Calculations on CuGaCl₄ (P2/m) with HSE06 yield a theoretical band-gap energy of 2.30 eV. With LDA, we obtain for HfNiGe₂Si₂ (F222) a theoretical band-gap energy of 0.00 eV. Calculations on Zn2PCl (P3m1) (+1.5% biaxial strain in the (0001) plane) with PBEsol+D3 yield a theoretical band-gap energy of 0.00 eV. Calculations on Mg5Se4Te (Imm2) with HSE06 yield a theoretical band-gap energy of 2.86 eV. With r2SCAN, we obtain for SrCo₂As₂ (I4/mmm) a theoretical band-gap energy of 0.00 eV. Measurements on SiC (F-43m) find a band gap of 2.3 eV (β, sphalerite, 298 K). With GFN1-xTB (tight binding), we obtain for 3C-SiC (F-43m) a theoretical band-gap energy of 1.87 eV. Calculations on InGa₃Se₃S (P3m1) (ε_biax = +1.6% in the (0001) plane) with PBE+D3(BJ) yield a theoretical band-gap energy of 0.45 eV. When SrTaNO2 (I4/mcm) is measured, the band gap is 2.1 eV. With PBE, we obtain for perovskite SrTaNO₂ a theoretical band-gap energy of 0.82 eV. Calculations on HfSSe (P2/m) (+2.25% biaxial strain in the (100) plane, other dimensions held) with rVV10 yield a theoretical band-gap energy of 0.58 eV. Calculations on Al₃B₅As₈ (Pm) with r2SCAN yield a theoretical band-gap energy of 0.00 eV. Calculations on BaH2 (P63/mmc) with HSE06 yield a theoretical band-gap energy of 2.72 eV. In the lab, unstrained NiO (rock salt, Fm-3m) shows a band gap of 3.7 eV. Calculations on NiO (Fm-3m) (on the lattice of MnO) with PBEsol yield a theoretical band-gap energy of 0.00 eV.